Computed values

compound & system & functional & remark & reactive chemisorption energy, gas-phase reference (negative = exothermic) [eV] \\
\hline
AsH$_{3}$ adsorption on clean P4_2/mnm SnO$_{2}$(110) & coverage 0.78 per nm², reacted: split into AsH2 (on O) and H (on O), 1 As-H bond opened & rev-vdW-DF2//r²SCAN+rVV10 & not checked against measurements; electrons probably enter the slab's conduction band, so it's sensitive to the cell and method; depends on the slab's thickness; other products may be lower & -2.25 \\
Sn(NMe2)4 adsorbed on Si(100)-(2×1), with one Cl on each dimer atom & coverage 0.85 per nm², reacted: split into SnC4H12N2Cl2 (with Cl2 from the surface, unbound) and 2 × C2H6N (on Si), 2 Sn-N bonds opened & rev-vdW-DF2//r²SCAN+rVV10 & not checked against measurements; other products may be lower & -0.51 \\
SiH$_{2}$I$_{2}$/hydroxylated anatase TiO$_{2}$(001), terminal OH density 4.7 nm⁻² & coverage 0.78 per nm², reacted: split into SiH2I (on O) and I (on Ti), 1 I-Si bond opened & HSE06-D3//r²SCAN+rVV10 & not checked against measurements; the real surface's reconstruction is left out; other products may be lower & -1.40 \\
W(NtBu)2(NMe2)2 adsorbed on bare W(110) & coverage 0.67 per nm², reacted: split into WC10H24N3 (on W) and C2H6N (on W), 1 W-N bond opened & r²SCAN+rVV10 & this method missed its lab check; other products may be lower & -5.56 \\
adsorbed BCl$_{3}$ on bare Rh(111) & coverage 1.01 per nm², reacted: split into BCl2 (on Rh) and Cl (on Rh), 1 B-Cl bond opened & r²SCAN+rVV10 & this method missed its lab check; other products may be lower & -2.60 \\
atomic F adsorbed on α-cristobalite SiO2(101) with 4.9 NH2 per nm² & coverage 0.61 per nm², reacted: HF (with H from the surface, unbound) & ωB97M-V//r²SCAN+rVV10 & not checked against measurements; the surface is metastable, as it has a lower form; other products may be lower & -1.54 \\
MeSO3H adsorbed on amorphous Si2N2O with 1.7 NH2, 3.4 OH and 3.4 NH per nm² & coverage 0.85 per nm², reacted: split into CH3SO3 (unbound) and H (on N), 1 O-H bond opened & HSE06-D3//r²SCAN+rVV10 & not checked against measurements; one small patch, and a learned potential made the glass; the surface is metastable, as it has a lower form; other products may be lower & -1.54 \\
adsorbed MoF$_{6}$ on bare Mo(110) & coverage 0.89 per nm², reacted: split into MoF4 (on Mo) and 2 × F (on Mo), 2 Mo-F bonds opened & vdW-DF2 & the same calculation in r2SCAN+rVV10 missed its lab check; other products may be lower & -5.05 \\
SiH3(NMe2) adsorbed on Ir(111), with a quarter layer of O in fcc hollows (2×2) & coverage 0.98 per nm², reacted: split into SiC2H7N (on Ir and O), H (on Ir) and OH (with O from the surface, unbound), 2 Si-H bonds opened & rev-vdW-DF2 & not checked against measurements; other products may be lower & -4.12 \\
TiCl4 adsorbed on bare WC(0001), ending in W & coverage 1.14 per nm², reacted: split into TiCl2 (on W) and 2 × Cl (on W), 2 Ti-Cl bonds opened & rev-vdW-DF2 & the same calculation in r2SCAN+rVV10 missed its lab check; other products may be lower & -3.75 \\
MeOH adsorbed on bare hexagonal La2O3(0001) & coverage 0.83 per nm², reacted: split into CH3O (on La) and H (on La and O), 1 O-H bond opened & RPBE-D3//r²SCAN+rVV10 & other products may be lower & -0.49 \\
Co2(CO)8 adsorbed on bare Cu(111) & coverage 1.14 per nm², reacted: split into 2 × CoC4O4 (on Cu), 1 Co-Co bond opened & vdW-DF2 & the same calculation in r2SCAN+rVV10 missed its lab check; other products may be lower & -1.36 \\